Ca2NiAuN (P4/mmm), neutral N vacancy, 30-atom cell, from the pure elements by PBEsol -> formation energy 2.99 eV
triclinic Ga3In4PAs6 (No. 1), neutral point defect As_i, 28-atom cell, from the pure elements by MS0 (remark: doubtful: it includes the strain energy of another functional's geometry) -> formation energy 2.76 eV
trigonal V2ScBaO8 (No. 164), neutral point defect v_O (1-fold site), 36-atom cell, from the pure elements by r2SCAN+rVV10 -> formation energy -1.35 eV
orthorhombic Sn2Ti (No. 70), neutral point defect V_Ti, 36-atom cell, Ti-rich by HSE06 (remark: doubtful: it includes the strain energy of another functional's geometry) -> formation energy 2.07 eV
SnPd5Te2, neutral point defect Pd_Sn in a sheet, 32-atom cell, from the pure elements by HSE06 (remark: doubtful: it includes the strain energy of another functional's geometry) -> formation energy 2.48 eV
orthorhombic CuTaGe (No. 62), neutral point defect V_Ta, 24-atom cell, from the pure elements by HSE06 (remark: doubtful: it includes the strain energy of another functional's geometry) -> formation energy 1.86 eV
cubic FeTiBa2O6 (No. 225), neutral point defect V_Ti, 40-atom cell, from the pure elements by r2SCAN+rVV10 -> formation energy 11.43 eV
monoclinic CuAu2RhBa8 (No. 10), neutral point defect Cu_i, 24-atom cell, from the pure elements by rMS-RPBEl (remark: doubtful: it includes the strain energy of another functional's geometry) -> formation energy 0.66 eV
tetragonal Co2LaSiP (No. 107), neutral point defect O_i, 25-atom cell, from the pure elements by HSE06 (remark: doubtful: it includes the strain energy of another functional's geometry) -> formation energy -1.66 eV
Ca2Pd3AgSb4 (P-4m2), neutral Ca-on-Pd antisite (5-fold site), 30-atom cell, from the pure elements by r2SCAN -> formation energy 1.17 eV
Mg2CdZn2Se5 (P1), neutral Zn-on-Se antisite (next to 1 Cd and 3 Mg), 30-atom cell, from the pure elements by r2SCAN -> formation energy 5.43 eV
trigonal Ti4Si2CN (No. 164), neutral point defect V_Ti (next to 3 N), 32-atom cell, from the pure elements by vdW-DF-cx (remark: doubtful: it includes the strain energy of another functional's geometry) -> formation energy 3.55 eV
Ga7As4Sb3 (Cm), neutral Sb vacancy (site 3 of 3), 28-atom cell, from the pure elements by WC (remark: doubtful: it includes the strain energy of another functional's geometry) -> formation energy 2.67 eV
Heusler PbPd2Sc, neutral point defect Pb_Sc, 32-atom cell, from the pure elements by r2SCAN -> formation energy 2.41 eV
tetragonal Cu4RhMg5 (No. 123), neutral point defect Mg_Cu (14-fold site), 40-atom cell, from the pure elements by PBEsol -> formation energy 0.41 eV
triclinic Tl2Se2O5 (No. 1), neutral point defect V_O (site 2 of 5), 27-atom cell, from the pure elements by MACE-MPA-0 (machine-learned potential) -> formation energy 2.03 eV
tetragonal Ga3ZnCa (No. 119), neutral point defect Ca_Zn, 25-atom cell, from the pure elements by MACE-MPA-0 (machine-learned potential) -> formation energy 0.66 eV
orthorhombic GaZn2La3 (No. 65), neutral point defect V_La (next to 4 Ga and 4 Zn), 24-atom cell, from the pure elements by r2SCAN+SOC (remark: doubtful: it includes the strain energy of another functional's geometry) -> formation energy 1.45 eV
cubic Cu3SrO4 (No. 223), neutral point defect V_Cu, 32-atom cell, from the pure elements by SevenNet-0 (machine-learned potential) -> formation energy 0.58 eV
rhombohedral InHf4Te8 (No. 166), neutral point defect In_i, 26-atom cell, from the pure elements by r2SCAN+SOC (remark: doubtful: it includes the strain energy of another functional's geometry) -> formation energy 0.59 eV
monoclinic Sr2Sb2O2S3 (No. 12), neutral point defect V_O, 27-atom cell, from the pure elements by SevenNet-0 (machine-learned potential) -> formation energy 3.49 eV
tetragonal Ni9Pd2Co (No. 123), neutral point defect Pd_Ni (site 2 of 4), 48-atom cell, from the pure elements by r2SCAN+rVV10 (remark: doubtful: it includes the strain energy of another functional's geometry) -> formation energy 0.12 eV
Ba2IrMnO6 (Fm-3m), neutral Ir vacancy, 40-atom cell, from the pure elements by PBEsol (remark: doubtful: the cells may be in different spin or electronic states, so their differences needn't come from the stated change) -> formation energy 2.07 eV
rhombohedral Rh3Ca2P (No. 166), neutral point defect Ca_Rh, 24-atom cell, from the pure elements by vdW-DF-C09 (remark: doubtful: it includes the strain energy of another functional's geometry) -> formation energy 1.75 eV
VIr8 (I4/mmm), neutral V-on-Ir antisite (next to 11 Ir and 1 V), 27-atom cell, V-rich by r2SCAN -> formation energy -1.43 eV
orthorhombic NbAg3Se2Te2 (No. 35), neutral point defect Nb_i, 32-atom cell, from the pure elements by HSE06 (remark: doubtful: it includes the strain energy of another functional's geometry) -> formation energy 1.03 eV
rhombohedral Al3PtLa2 (No. 166), neutral point defect V_Pt, 24-atom cell, from the pure elements by HSE06 (remark: doubtful: it includes the strain energy of another functional's geometry) -> formation energy 3.13 eV
tetragonal Zr4MgN5 (No. 87), neutral point defect V_Zr, 30-atom cell, from the pure elements by PET-OMat-S (machine-learned potential) -> formation energy 3.62 eV
monoclinic ordered CdSe0.625Te0.375 (No. 6), neutral point defect V_Cd (site 4 of 8), 32-atom cell, from the pure elements by HSE06 (remark: doubtful: it includes the strain energy of another functional's geometry) -> formation energy 3.79 eV
orthorhombic BiIrSc2O8 (No. 65), neutral point defect Bi_Sc, 24-atom cell, from the pure elements by SevenNet-0 (machine-learned potential) (remark: not the ground state) -> formation energy 6.20 eV
tetragonal AlPtMo6 (No. 115), neutral point defect Al_Pt, 32-atom cell, from the pure elements by HSE06 (remark: doubtful: it includes the strain energy of another functional's geometry) -> formation energy -0.65 eV
Cd2Zn3S3Se2 (Imm2), neutral S interstitial, 30-atom cell, from the pure elements by PBEsol -> formation energy 1.43 eV